Calculated properties

[ωB97M-V//ωB97X-D3(BJ)] gaseous MoO2Cl2(py), name: dichlorodioxo(pyridine)molybdenum: molybdenum 4d content of the orbital containing the added electron in the relaxed negative ion = 61 %, oxygen 2p content of the orbital containing the added electron in the relaxed negative ion = 19 %, chlorine 3p content of the orbital containing the added electron in the relaxed negative ion = 13 %, excess-electron orbital weight outside the occupied free-atom shells (relaxed anion) = 5 %, root-mean-square (RMS) radius of the orbital occupied by the extra electron in the geometry-optimized anion = 1.6 Å
[ωB97M-V//ωB97X-D3(BJ)] gaseous MoO2Br2, name: dibromodioxomolybdenum: molybdenum 4d content of the orbital containing the added electron in the relaxed negative ion = 59 %, bromine 4p content of the orbital containing the added electron in the relaxed negative ion = 18 %, oxygen 2p content of the orbital containing the added electron in the relaxed negative ion = 16 %, excess-electron orbital weight outside the occupied free-atom shells (relaxed anion) = 5 %, root-mean-square (RMS) radius of the orbital occupied by the extra electron in the geometry-optimized anion = 1.7 Å
[ωB97M-V//ωB97X-D3(BJ)] gaseous MoCl4(NCMe), name: (acetonitrile)tetrachloromolybdenum: molybdenum 4d content of the orbital containing the added electron in the relaxed negative ion = 66 %, chlorine 3p content of the orbital containing the added electron in the relaxed negative ion = 30 %, root-mean-square (RMS) radius of the orbital occupied by the extra electron in the geometry-optimized anion = 1.7 Å
[ωB97M-V//ωB97X-D3(BJ)] gaseous MoOCl4, name: tetrachlorooxomolybdenum: molybdenum 4d content of the orbital containing the added electron in the relaxed negative ion = 66 %, chlorine 3p content of the orbital containing the added electron in the relaxed negative ion = 31 %, root-mean-square (RMS) radius of the orbital occupied by the extra electron in the geometry-optimized anion = 1.7 Å
[ωB97M-V//ωB97X-D3(BJ)] gaseous MoOCl(OMe), name: chloro(methoxo)oxomolybdenum: molybdenum 4d content of the orbital containing the added electron in the relaxed negative ion = 70 %, molybdenum 5s content of the orbital containing the added electron in the relaxed negative ion = 25 %, root-mean-square (RMS) radius of the orbital occupied by the extra electron in the geometry-optimized anion = 1.6 Å
[ωB97M-V//ωB97X-D3(BJ)] gaseous MoCl2Br3, name: tribromodichloromolybdenum: molybdenum 4d content of the orbital containing the added electron in the relaxed negative ion = 63 %, bromine 4p content of the orbital containing the added electron in the relaxed negative ion = 23 %, chlorine 3p content of the orbital containing the added electron in the relaxed negative ion = 12 %, root-mean-square (RMS) radius of the orbital occupied by the extra electron in the geometry-optimized anion = 1.8 Å
[ωB97M-V//ωB97X-D3(BJ)] gaseous MoCl(PMe3)2, name: chlorobis(trimethylphosphine)molybdenum: molybdenum 4d content of the orbital containing the added electron in the relaxed negative ion = 74 %, phosphorus 3p content of the orbital containing the added electron in the relaxed negative ion = 8 %, carbon 2p content of the orbital containing the added electron in the relaxed negative ion = 6 %, excess-electron orbital weight outside the occupied free-atom shells (relaxed anion) = 5 %, root-mean-square (RMS) radius of the orbital occupied by the extra electron in the geometry-optimized anion = 1.8 Å
[ωB97M-V//ωB97X-D3(BJ)] gaseous MoCl(NMe2), name: chloro(dimethylamido)molybdenum (remark: a ground state's spin is unsure): molybdenum 4d content of the orbital containing the added electron in the relaxed negative ion = 55 %, nitrogen 2p content of the orbital containing the added electron in the relaxed negative ion = 29 %, hydrogen 1s content of the orbital containing the added electron in the relaxed negative ion = 7 %, chlorine 3p content of the orbital containing the added electron in the relaxed negative ion = 5 %, root-mean-square (RMS) radius of the orbital occupied by the extra electron in the geometry-optimized anion = 1.9 Å
[ωB97M-V//ωB97X-D3(BJ)] gaseous MoO2(OH), name: hydroxodioxomolybdenum: molybdenum 4d content of the orbital containing the added electron in the relaxed negative ion = 61 %, molybdenum 5s content of the orbital containing the added electron in the relaxed negative ion = 27 %, oxygen 2p content of the orbital containing the added electron in the relaxed negative ion = 10 %, root-mean-square (RMS) radius of the orbital occupied by the extra electron in the geometry-optimized anion = 1.6 Å
[ωB97M-V//ωB97X-D3(BJ)] gaseous MoMe3, name: trimethylmolybdenum (remark: a ground state's spin is unsure): molybdenum 4d content of the orbital containing the added electron in the relaxed negative ion = 59 %, carbon 2p content of the orbital containing the added electron in the relaxed negative ion = 21 %, molybdenum 5s content of the orbital containing the added electron in the relaxed negative ion = 10 %, hydrogen 1s content of the orbital containing the added electron in the relaxed negative ion = 5 %, root-mean-square (RMS) radius of the orbital occupied by the extra electron in the geometry-optimized anion = 1.8 Å
[ωB97M-V//ωB97X-D3(BJ)] gaseous Mo(EtCp)2, name: bis(ethylcyclopentadienyl)molybdenum: molybdenum 4d content of the orbital containing the added electron in the relaxed negative ion = 73 %, carbon 2p content of the orbital containing the added electron in the relaxed negative ion = 25 %, root-mean-square (RMS) radius of the orbital occupied by the extra electron in the geometry-optimized anion = 1.8 Å
[ωB97M-V//ωB97X-D3(BJ)] gaseous MoF3Cl, name: chlorotrifluoromolybdenum: molybdenum 4d content of the orbital containing the added electron in the relaxed negative ion = 75 %, fluorine 2p content of the orbital containing the added electron in the relaxed negative ion = 20 %, excess-electron orbital weight outside the occupied free-atom shells (relaxed anion) = 4 %, root-mean-square (RMS) radius of the orbital occupied by the extra electron in the geometry-optimized anion = 1.2 Å